DFT results

Task: estimate the r2SCAN result for an O atom (bonded to 3 In; to 4 In without the defect; 2.73 Å from the defect) at an O vacancy holding one H (charge -1; as H on metal; the missing O was bonded to 4 In; nearest metals In at 1.7 Å, In at 2.3 Å, In at 2.4 Å, In at 2.7 Å and In at 3.2 Å) in amorphous In-Ga oxide (In:Ga = 3:1) (remark: not checked against measurements; a learned potential made the glass; it may ionize in a larger cell; metals trap two of the electrons, and in HSE06 such forms are almost never as stable as charge +1; without the cell's charged background, about 0.2 eV higher per unit of positive charge; with the core hole its sign may differ).
Answer: initial-state O 1s core-level binding energy shift relative to the O average in the defect-free film 0.10 eV and initial-state O 1s core-level binding energy shift relative to the same atom in the defect-free structure -0.26 eV

Q: What does HSE06 on r²SCAN geometries give for an O atom (bonded to 1 In and 2 Ga; 3.31 Å from the defect) at interstitial H (charge +1; as a hydroxyl; nearest metals Ga at 2.5 Å, In at 2.6 Å, Zn at 2.7 Å, In at 2.8 Å and Ga at 2.8 Å) in amorphous In-Ga-Zn oxide (In:Ga:Zn = 2:3:1) (remark: such values missed their lab check; a learned potential made the glass; the sign means little, as η is near 1)?
A: The ¹⁷O C_Q is -5.53 MHz.

Task: estimate the PBEsol result for yttrium and tantalum co-doped o-Hf₀.₅Zr₀.₅O₂ (Pbcn), dopant contents 6.25% Y and 6.25% Ta of cation sites (clamped to the polar phase's (001) plane at 0% biaxial strain, in its own lowest orientation, one quasi-random Hf14Zr14Y2Ta2O64 cell) (remark: not checked against measurements).
Answer: shortest cell edge in the pseudocubic setting 5.044 angstrom, length of the middle pseudocubic axis 5.247 angstrom and longest pseudocubic lattice parameter 5.622 angstrom

Q: What does rev-vdW-DF2 give for H in place of one Rh atom in the top plane of the Rh(110) surface (H sits at the side of the vacancy, whose formation is included) (remark: this method missed its lab check on pure metals)?
A: The E_f(H_Rh) with μ_H = ½ E(H₂, g) and μ_Rh from bulk Rh is 0.13 eV and the impurity segregation energy, E(this site) − E(same site type 5.2 Å deep) is -1.51 eV.

Q: What does r²SCAN+rVV10 give for Li+Hf co-substituted rocksalt GaN (cation-site fractions: 4.17% Li, 8.33% Hf) (stress-free, one quasi-random Ga42Hf4Li2N48 cell)?
A: The V per cation is 19.23 Å^3.

Q: What does RPBE//rev-vdW-DF2 give for atomic H adsorbed on Al-terminated RuAl(100) precovered with 3.1 (Cp) per nm² (1.61 nm² cell) (remark: the same calculation in rev-vdW-DF2 missed its lab check on clean surfaces)?
A: The formation energy with H₂(g) as the reference state is -0.11 eV.

Q: What does r²SCAN molecular dynamics give for the recoil ejection of F from the surface of reconstructed OH-terminated amorphous InGaZnO₄ surface after OH-to-F exchange at 1.7 nm⁻² (kick along the outward normal to the F atom, which has 1 F-In bond to the surface and lies 0.55 Å below the highest atom, 1.16 nm² cell at 0 K) (remark: not checked against measurements; a learned potential made the glass)?
A: The outward E_kin of F after escape (estimate for 6.139 eV recoil) is 0.44 eV and the outward E_kin of F after escape (estimate for 7.584 eV recoil) is 1.86 eV.

Task: estimate the r2SCAN result for Zn on Ga's site next to interstitial Be in wurtzite GaN in P63mc (charge +1, Cs symmetry, local vibrational mode: the 7th highest of 7, in a phonon gap).
Answer: fraction of the mode's kinetic energy on one N atom 1.75 Å from the defect Be atom 0.39, fractional contribution of the defect's beryllium atom to the kinetic energy of the mode 0.20, KE(N)/KE(mode) for N at 1.65 Å from defect Be (higher ratio of 2 such atoms) 0.13, fraction of the mode's kinetic energy on an N atom 1.65 Å from the defect's Be (smaller fraction of 2 such atoms) 0.12 and kinetic energy fraction of the mode localized on a Zn neighbor at 2.23 Å from the defect Be 0.04